DFT results

r2SCAN molecular dynamics run on amorphous SiO2 with surface densities of 2.1 OSi(CH3)3 per nm² and 2.1 OH per nm², recoil ejection of Si(CH3)3 from the surface, center-of-mass impulse on Si(CH3)3 along the outward normal, with its Si atom 2.09 Å below the highest atom and 1 Si-O bond to the substrate, cell area 1.45 nm², T = 0 K (remark: not checked against measurements; a learned potential made the glass) finished: estimated outward kinetic energy of the ejected Si(CH3)3 after a recoil of 11.59 eV = 0.33 eV, estimated outward kinetic energy of the ejected Si(CH3)3 after a recoil of 11.74 eV = 0.58 eV